First-principles data

At the RPBE on rescaled rev-vdW-DF2 geometries level, Ni in place of one Al atom 5.7 Å below the Al-terminated NiAl(100) surface (remark: the same calculation in rev-vdW-DF2 missed its lab check on pure metals; the clean slab may be magnetic) shows a substitution energy (Ni taken from ferromagnetic solid Ni, Al returned to solid Al) of 1.04 eV. According to HSE06-D3(BJ)//r2SCAN+rVV10, the etch step (*Ge)2(*GeH)Ge(SH) + HF(g) → (*Ge)2(*GeH)GeF + H2S(g) (HF replacing SH) on Ge(100)-(2×1) fully covered by SH–Ge–Ge–H dimers, all oriented the same way within the row (Ge with initial-state bonds to S at 2.27 Å and to Ge at 2.45, 2.46 and 2.51 Å, 2.27 Å bond cleaving, in a 1.28 nm² cell) (remark: its k-points omit Γ, so the gap may be too wide) has a calculated gap of the thin slab with its surface states (before the step) of 1.73 eV, a highest occupied level of the slab (before the step, relative to vacuum) of -5.61 eV, a lowest unoccupied level of the slab (before the step, relative to vacuum) of -3.87 eV, a calculated gap of the thin slab with its surface states (at the transition state) of 1.66 eV, a calculated gap of the thin slab with its surface states (after the step, with any gaseous product gone) of 1.75 eV and a highest occupied level of the slab (after the step, with any gaseous product gone, relative to vacuum) of -5.69 eV. At the r2SCAN+rVV10 level, the polar Pca2₁ phase of HfO₂ with 3.12 cat.% Sr and 3.12 cat.% W (zero pressure, single Hf₃₀SrWO₆₄ SQS realization, uniform (no nucleation or domain walls) switching via Pbcm with through-plane O displacement past the cations) (remark: not checked against measurements) shows a switching barrier of 158.3 meV per formula unit, an energy of the reversed state relative to the start, with the dopants left in place of 1.1 meV per formula unit and a spontaneous polarization (half the charge switched along c) of 68.3 μC/cm². At the DD-PBE0 on HSE06 geometries level, Li on Ga's site in zinc-blende GaP (F-43m) (charge -1, spin 1/2, about C3v symmetry, nucleus: P with 3 Ga at 2.34 Å and 1 Li at 2.54 Å, with the most spin) shows a net spin on the atom (in its Voronoi cell) of 0.344 electrons. At the r2SCAN on HSE06 geometries level, a selenium-for-oxygen substitution in β-Ga₂O₃ (charge +3, spin 1/2, on the O site with 3 Ga at a mean 1.91 Å, about C1 symmetry, nucleus: Ga with 4 O at 1.81 to 1.89 Å, 3.1 Å from the atom with the most spin) (remark: this charge is never the stable one; the isotropic part lacks core polarization; in a test radical the isotropic part was over 25% off the all-electron value) shows an isotropic ⁶⁹Ga hyperfine coupling a of -25.1 MHz and an axial ⁶⁹Ga hyperfine coupling b (A∥ = a + 2b) of 0.39 MHz. At the HSE06 ΔSCF on r2SCAN+rVV10 geometries level, an F atom (bonded to B; one of 3 alike) of intact adsorbed BF3 on hydroxylated anatase TiO₂(001) slab with 4.7 terminally bound OH per nm² of surface (adsorbed at an areal density of 0.78/nm²) (remark: not checked against measurements; the real surface's full reconstruction is left out) shows a core-level F 1s binding-energy shift (relative to F bonded to B in gaseous BF3) of -3.74 eV. According to G0W0@ωB97X-D3(BJ)//ωB97X-D3(BJ), gaseous V(OMe)3 (name: trimethoxovanadium) (remark: not checked against measurements) has a binding energy of occupied level 1 (counted from the highest, with levels of like energy grouped) of 7.8 eV, a binding energy of occupied level 2 (counted from the highest, with levels of like energy grouped) of 8.3 eV, a binding energy of occupied level 3 (counted from the highest, with levels of like energy grouped) of 9.8 eV, a binding energy of occupied level 4 (counted from the highest, with levels of like energy grouped) of 10.4 eV, a binding energy of occupied level 5 (counted from the highest, with levels of like energy grouped) of 10.7 eV and a binding energy of occupied level 6 (counted from the highest, with levels of like energy grouped) of 11.0 eV. At the r2SCAN on r2SCAN+rVV10 geometries level, a surface Ga atom (bonded to 3 O, and to O of the adsorbate; 0.9 Å below the adsorbate-free surface's top heavy atom) beside the adsorbed product of the step O-H* + O-AlMe(OiPr)* → (O)2Al(OiPr)* + CH4 (earlier: AlMe2(OiPr) monomer binds at O-H and loses Me as CH4) on amorphous InGaZnO4 with 6.9 OH per nm² (coverage 0.86 per nm²) (remark: one small patch, and a learned potential made the glass; the surface is metastable, as it has a lower form; the product may have lower forms) shows a Bader charge of Ga (ground state) of 1.88 e and a Bader charge of Ga (with the core hole, counting its charge) of 2.27 e. At the PBEsol on r2SCAN+rVV10 geometries level, a short-circuited Ru(0001)/Hf₀.₅Zr₀.₅O₂(111)/Ru(0001) capacitor with a polar Pca2_1 film (6 cation layers thick, ordered cation sublattice, hcp Ru matched to the film's in-plane cell, single-domain model with abrupt interfaces, polarization taken relative to cubic fluorite, Nb-substituted first electrode plane at the top interface, polarization pointing toward that interface) (remark: not checked against measurements; the film became distorted at an interface) shows a shift of the top interface's electron barrier from the unmodified interface's of -0.73 eV. At the r2SCAN level, the TaN(111) barrier junction (7 atomic planes, rock salt, Ta-terminated) between C40 VSi₂(0001) contacts (bottom layer first, near-coincidence cell with 3, 7 and 3 surface unit cells, strain no more than 3.1%, twist angles between neighbouring crystals' close-packed directions θ1 = 18°, θ2 = 18°) (remark: this method missed its lab check; an idealized interface) shows a work of adhesion (between the lower VSi2 and the TaN) of 4.68 J/m². At the PBEsol ΔSCF on r2SCAN geometries level, a nitrogen–chlorine defect pair (N_S–Cl_S) in 2H-MoS₂ (P6₃/mmc, no. 194) (2H polytype, at the measured lattice, charge 0, atom: Mo with 1 N at 2.00 Å, 4 S at 2.40 Å and 1 Cl at 2.52 Å, 2.0 Å from the defect) (remark: such values missed their lab check, which had only other elements) shows a core-level Mo 3d binding-energy shift (relative to the perfect crystal) of 0.24 eV. At the r2SCAN ΔSCF on r2SCAN+rVV10 geometries level, a surface F atom (bonded to Si, and to Al of the adsorbate; level with the adsorbate-free surface's top heavy atom) beside intact adsorbed AlMe3 on β-Si₃N₄ (0001) covered by 6.0 F and 6.0 NH per square nanometre (adsorbed at an areal density of 0.67/nm²) (remark: its lab check passed, but had no case like this; at best metastable, as a reacted form is lower) shows a core-level F 1s binding energy (from the vacuum level of the adsorbate-free surface, calibrated to one measured line) of 692.64 eV. According to ωB97X-D3(BJ), an intermediate minimum on the potential energy surface for the gas-phase ligand exchange RuOF₄ + AlI₃ → RuOF₃I + AlFI₂ (singlet state, old and new bonds both present) has a Al-F distance (bond that the reaction forms) of 1.71 Å and a Al-F Mayer bond order (bond that the reaction forms) of 0.84. At the r2SCAN level, P at the coincidence boundary between Cu (001) and TiN (001) (one solute atom per 0.83 nm², with TiN strained 1.5% and 1.5% to fit a 13:9 surface-cell match at 33.7° rotation) (remark: not checked against measurements; an idealized interface, with no sites tried inside the TiN) shows a free-surface segregation energy from a substitutional site in bulk Cu (negative if bound) (solute on the Cu fracture surface) of -1.95 eV. At the ωB97M-V/SMD//B3LYP-D4 level, the intermediate of aqueous H₂O₂-mediated Si–Si bond oxidation in SiH(SiH₃)₂-SiH₃, a cluster model of Si (6 further explicit waters, etchant at 1 mol/L, multistep oxidation; at this point: with the bond whole) shows a Si-Si Wiberg bond order (bond to the leaving group) of 0.93, an intrinsic atomic orbital charge on the central Si of -0.04 e and an intrinsic atomic orbital charge on the leaving Si of 0.52 e. At the HSE06 level, an antimony-for-yttrium substitution in cubic Y₂O₃ (6-coordinate Y site, mean Y–O bond length 2.28 Å, spin-only moments 1 μB (charge +1) and 0 μB (charge 0)) (remark: one charge is never the lowest (negative U); such energies were too low in their lab check) shows a vertical emission energy if radiative (electron capture at charge +1) of 1.59 eV and a vertical photoionization energy (electron release from charge 0) of 4.39 eV. At the optB88-vdW//rev-vdW-DF2 level, bond cleavage in SiI₃N(CH₃)₂* to yield N(CH₃)₂* and SiI₃* on the Si-terminated HfSi(210) slab (bulk cell with b < c < a) (remark: not checked against measurements; an adsorbate has partly split) shows a reaction energy (each species adsorbed separately) of -0.65 eV. According to r2SCAN, a Ga atom (neighbours O at 1.79, 1.86, 1.87 and 1.92 Å; nearest metal In at 3.02 Å; 3.35 Å from the defect) at interstitial H (charge +1; as a hydroxyl; nearest metals Ga at 2.4 Å, Ga at 2.6 Å, Ga at 2.8 Å, In at 3.1 Å and Zn at 3.1 Å) in amorphous 2:1:1 indium-gallium-zinc oxide (remark: not checked against measurements; a learned potential made the glass; without the cell's charged background, about 0.2 eV higher per unit of positive charge; with the core hole its sign may differ) has an initial-state Ga 1s binding-energy shift (relative to its element's mean in the defect-free film) of 0.09 eV and an initial-state Ga 1s binding-energy shift (relative to the same atom without the defect) of 0.19 eV. According to r2SCAN with HSE06 band edges, the silicon interstitial in MgAl₂O₄ spinel (Fd3̄m, no. 227) (remark: a lower state may be missing) has a lowest stable charge of -2 e. According to RPBE//r2SCAN+rVV10, the reaction O-Zr(C5H5)(NMe2)2* + H2O → O-Zr(C5H5)(NMe2)(OH)* + HNMe2 (co-reactant's ligand exchange; following O-H* + ZrCp(NMe2)3 → O-Zr(C5H5)(NMe2)2* + HNMe2; the grafted Zr is bonded to one O of the surface; one surface proton has also moved) on amorphous Ta2O5 with 4.7 OH per nm² (1.27 nm² cell) (remark: r2SCAN+rVV10 missed its lab check on barriers; a barrierless path may exist; a lower path may exist; one patch of a glass that a learned potential made; other bonds change too; the starting surface has a lower form) has a reverse barrier (from the adsorbed products) of 1.37 eV and an overall barrier (largest rise from any state to a later one, desorption included) of 1.09 eV. At the r2SCAN+rVV10 level, Ru_N in free-standing monolayer h-BN (remark: the conduction band edge is a weakly bound state; such values missed their lab check) shows a transition level below conduction band (+1/0) of 4.90 eV and a transition level below conduction band (0/-1) of 2.00 eV. At the r2SCAN level, a Ga atom (with a share of the trapped electrons; neighbours O at 1.88, 1.91, 1.95 and 2.11 Å; nearest metal Ga at 2.49 Å; 2.09 Å from the defect) at an O vacancy holding one H (charge -1; as H on metal; the missing O was bonded to 2 In and 2 Ga; nearest metals In at 1.9 Å, Ga at 2.1 Å, In at 2.2 Å, Ga at 2.3 Å and Ga at 3.4 Å) in amorphous In-Ga-O with In:Ga = 2:1 (remark: not checked against measurements; a learned potential made the glass; it may ionize in a larger cell; metals trap two of the electrons, and in HSE06 such forms are almost never as stable as charge +1; includes a lasting rearrangement of the glass; without the cell's charged background, about 0.2 eV higher per unit of positive charge; with the core hole its sign may differ) shows an initial-state Ga 1s binding-energy shift (relative to its element's mean in the defect-free film) of -0.06 eV and an initial-state Ga 1s binding-energy shift (relative to the same atom without the defect) of 0.15 eV. According to rev-vdW-DF2, [Pt(cyclo-CCHCHCHCH)(CH₃)₃] adsorbed on the (111) surface of platinum (remark: an adsorbate's ring lies on the surface, and has nearly left its metal; a pose with a barely broken bond is lower; some starts fell apart, so it may be short-lived) has a net Bader charge on the adsorbate of 0.17 e, a work function change on adsorption (one adsorbate per 1.29 nm²) of -1.11 eV and a highest harmonic wavenumber of the adsorbate of 3096 cm-1. According to r2SCAN, N_O near the Al₂O₃/Al₀.₂₅Ga₀.₇₅N(0001) interface (interface 1, Al₀.₂₅Ga₀.₇₅N (0001) (Ga face)/amorphous Al₂O₃, d = 4.7 Å into the Al₂O₃, site bonded to 3 Al atoms) (remark: one site in one model; the same calculation in HSE06 missed its lab check) has a transition level above valence band of Al0.25Ga0.75N (0/-1) of 0.83 eV. At the r2SCAN on HSE06 geometries level, a cobalt–zinc defect pair (Coᵢ–Zn_Si) in Si (charge -1, spin 1, about C3v symmetry, nucleus: Si with 4 Si at 2.34 to 2.37 Å, 4.44 Å from the atom with the most spin, mean of 6 alike) (remark: the isotropic part lacks core polarization) shows an isotropic ²⁹Si hyperfine coupling a of -6.34 MHz and an axial ²⁹Si hyperfine coupling b (A∥ = a + 2b) of -0.65 MHz. At the RPBE//rev-vdW-DF2 level, SiH₄* → SiH₃* + H* on Ni/Si-terminated NiSi(111) with 1.7 preadsorbed CH₂CHCH₂ per nm² (in-plane cell area 1.16 nm²) (remark: it binds differently on the clean surface; the clean surface's value is doubtful) shows an energy of the transition state less that on the clean surface, both relative to the gas of 0.00 eV. At the RPBE//rev-vdW-DF2 level, the reaction HCOOH* → HCO* + OH* on Mo(321) precovered with 2.4 (Cp) per nm² (1.67 nm² cell) (remark: the layer has a lower arrangement that the search missed; any barrier to entering the layer is left out) shows an energy of the transition state relative to the gas-phase reactant of -0.39 eV. At the HSE06 on r2SCAN geometries level, a Zn atom (bonded to 4 O; 3.46 Å from the defect) at interstitial H (charge -1; as H on metal; nearest metals Ga at 1.6 Å, Ga at 2.9 Å, In at 3.0 Å, Zn at 3.5 Å and Ga at 3.5 Å) in amorphous 3:2:1 indium-gallium-zinc oxide (remark: such values missed their lab check; a learned potential made the glass; usually not the lowest form at this charge) shows a quadrupole coupling C_Q of ⁶⁷Zn of 33.5 MHz. According to r2SCAN, an excess helium atom in a-WSi₂ (avg. over cells, w/o ZPE) (remark: not checked against measurements; for H in metallic glasses such barriers are mostly above the measured ones; a learned potential made the glass) has an activation energy of permeation (per atom, from He gas) of 3.77 eV. At the optB88-vdW//rev-vdW-DF2 level, Cu(acac)2 adsorbed on Al-terminated θ-CuAl2(001) precovered with 16.4 H per nm² (1.83 nm² cell, acac: acetylacetonate) (remark: the same calculation in rev-vdW-DF2 missed its lab check on clean surfaces; the surface itself rearranges; the layer rearranges into a higher form than its reference, and a lower one may exist; it may split as it lands; may include a further rebuilding of the surface; the clean surface was searched harder than the layer; it binds differently on the clean surface) shows a change in adsorption energy from the clean surface (positive if weaker) of 0.49 eV. At the LDA level, Mg-W co-doped h-BN-like AlN (37.5% Mg, 12.5% W of cation sites), constrained to be planar (unstressed, disorder represented by a single Al₂₄Mg₁₈W₆N₄₈ quasirandom cell) (remark: the same calculation in HSE06 missed its lab check; a structure has almost no gap, so the k-mesh may be too coarse) shows a calculated band gap (counting any defect levels) of 0.00 eV. At the r2SCAN+rVV10 level, the etch step HCl(g) → Cl (on 2 Sr) + H (on 1 OH), with the surface's Sr-O parted (HCl splitting its H-Cl bond, starting over Sr and O) on hydroxylated tetragonal SrTiO₃(001) with SrO termination (OH bridging two Sr: 3.3 nm⁻², lattice OH: 3.3 nm⁻²) (surface area of 1.21 nm² per cell) (remark: the surface is metastable, as it has a lower form) shows a zero-point correction to the reaction energy (from the separated reactants to the product) of 0.15 eV.